When magnesium aluminum selenide (MgAl2Se4) (space group C2/m) is calculated with r²SCAN, the ΔHf is -1.08 eV per atom.